DFT results

Q: What does harmonic transition-state theory on r2SCAN+rVV10//rev-vdW-DF2 give for formation of cyclo[C(CH$_{2}$CH$_{3}$)CH$_{2}$CH$_{2}$CHCHCH]* and H* from cyclo[C(CH$_{2}$CH$_{3}$)CH$_{2}$CH$_{2}$CH$_{2}$CHCH]* on the Mo(321) facet (remark: the same calculation in rev-vdW-DF2 missed its lab check on barriers)?
A: The log10 of the forward rate constant in s⁻¹ (200 °C) is 7.8, the log10 of the forward rate constant in s⁻¹ (300 °C) is 8.7, the log10 of the forward rate constant in s⁻¹ (400 °C) is 9.3 and the log10 of the backward rate constant in s⁻¹ (300 °C, per site at unit coverages) is 2.7.

Q: What does a collision-limit estimate on ωB97M-V//PBE0-D3(BJ) give for the gas-phase reaction Ru(CO)4(NMe3) → Ru(CO)3(NMe3) + CO (remark: not checked against measurements)?
A: The log10 of an upper bound on the high-pressure rate constant in s⁻¹ (200 °C) is 6.4, the log10 of an upper bound on the high-pressure rate constant in s⁻¹ (300 °C) is 8.6 and the log10 of an upper bound on the high-pressure rate constant in s⁻¹ (400 °C) is 10.1.

Task: estimate the scalar-relativistic Hartree-Fock result for the N + Co system (two neutral atoms in free space) (lowest state found, referenced to the free atoms) (remark: not checked against measurements).
Answer: interaction energy (0.9 Å apart) 36.03 eV, interaction energy (1 Å apart) 22.80 eV, interaction energy (1.1 Å apart) 14.87 eV, interaction energy (1.2 Å apart) 9.651 eV, interaction energy (1.3 Å apart) 6.750 eV and interaction energy (1.4 Å apart) 4.723 eV

Task: estimate the ωB97M-V//ωB97X-D3(BJ) result for the gas-phase ion-pair formation e⁻ + InMe3(OH2) → InMe2(OH2)⁺ + CH3⁻ + e⁻ (remark: not checked against measurements).
Answer: thermochemical threshold energy at 0 K 7.91 eV

Q: What does HSE06 on r2SCAN geometries give for an In atom (neighbours O at 2.08, 2.12, 2.13, 2.15 and 2.17 Å; nearest metal Zn at 3.02 Å; 4.37 Å from the defect) at an O vacancy holding one H (charge 0; as H on metal; the missing O was bonded to 2 In and 2 Zn; nearest metals In at 1.8 Å, In at 2.0 Å, In at 2.5 Å, Zn at 2.5 Å and Zn at 2.8 Å) in amorphous 5:1:6 indium-gallium-zinc oxide (remark: a learned potential made the glass; it may ionize in a larger cell; this form is never the stable one in HSE06)?
A: The net s spin on the atom (in its PAW sphere) is 0.002 electrons, the net p spin on the atom (in its PAW sphere) is 0.002 electrons and the net d spin on the atom (in its PAW sphere) is 0.001 electrons.

Task: estimate the BEEF-vdW on rescaled rev-vdW-DF2 geometries result for the Ni_Cu defect 3.5 Å beneath the Al-terminated (001) surface of θ-CuAl$_{2}$ (remark: the same calculation in rev-vdW-DF2 missed its lab check on pure metals).
Answer: substitution energy (Ni taken from ferromagnetic solid Ni, Cu returned to solid Cu) -1.04 eV

Task: estimate the r2SCAN+rVV10 result for the etch step *GeF + *O + HF(g) + H2O(g) → *GeF-F + *O-H + H2O(g) (HF splitting its H-F bond over GeF and O, with H2O as the proton's relay) on fluorinated rutile GeO2(110), with 5.6 terminal F and 5.6 bridging F per nm² (1.07 nm² cell) (remark: not checked against measurements; other bonds change too; sensitive to the slab's thickness).
Answer: reaction energy (from the separated reactants to the separated products) 1.05 eV, reaction energy (from the separated reactants to the adsorbed products, before desorption) 0.79 eV and desorption energy of the gaseous product 0.25 eV

Task: estimate the r2SCAN+rVV10 result for amorphous HfO2 with 6.7 OH per nm², after adsorbing 5.0 HCl per nm² (1.20 nm² cell) (remark: a rebuilt layer, which a real surface needn't reach; one patch of a glass that a learned potential made).
Answer: mean Bader charge before the modification (surface Hf bonded to 1 Cl of the added atoms) 2.72 e, mean Bader charge after the modification (surface Hf bonded to 1 Cl of the added atoms) 2.70 e, mean length of the intact back bonds to O before the modification (surface Hf bonded to 1 Cl of the added atoms) 2.166 Å and mean length of the intact back bonds to O after the modification (surface Hf bonded to 1 Cl of the added atoms) 2.159 Å

Task: estimate the r2SCAN+rVV10 result for a slab model of the orthorhombic Pca21 Hf$_{0.5}$Zr$_{0.5}$O$_{2}$ (001) surface (free-standing, 8 cation layers) (2 O removed per 26 Å² on each side and 2 F added for each one removed, polar axis along [001], Hf and Zr on alternating planes, faces identified by the as-cut polarization) (remark: not checked against measurements; the film left that phase as it relaxed, and what it became depends on the search).
Answer: excess stress per face along the cell's 5.04 Å edge (positive if tensile) -8.79 N/m, excess stress per face perpendicular to the cell's 5.04 Å edge (positive if tensile) -7.71 N/m and magnitude of the shear excess stress per face along the cell's 5.04 Å edge 0.01 N/m

Task: estimate the HSE06 on r2SCAN geometries result for a Ga atom (bonded to 6 O at 1.89 to 2.12 Å) in amorphous 1:1:2 indium-gallium-zinc oxide (pristine, quenched model 6) (remark: such values missed their lab check; a learned potential made the glass).
Answer: quadrupole coupling C_Q of ⁷¹Ga 11.9 MHz

Task: estimate the r2SCAN + T-matrix and Boltzmann transport result for Cu replacing C (Cu$_{C}$) in 4H-SiC (4H polytype, C k site, charge state +3, Cu relaxed off-site, free-carrier scattering neglected, defect concentration 1×10²⁰ cm⁻³) (remark: this method missed its lab check on dopants that give free carriers; the defect's scattering is probably a little low; may not be converged in the phonon mesh).
Answer: lattice thermal conductivity at 300 K (perpendicular to c) 154 W/(m K) and lattice thermal conductivity at 300 K (along c) 136 W/(m K)

Q: What does a collision-limit estimate on r2SCAN-D4//PBE0-D3(BJ) give for the gas-phase reaction SnH3(OtBu) → SnH2(OtBu) + H (remark: not checked against measurements)?
A: The log10 of an upper bound on the high-pressure rate constant in s⁻¹ (200 °C) is -15.6, the log10 of an upper bound on the high-pressure rate constant in s⁻¹ (300 °C) is -10.0 and the log10 of an upper bound on the high-pressure rate constant in s⁻¹ (400 °C) is -6.0.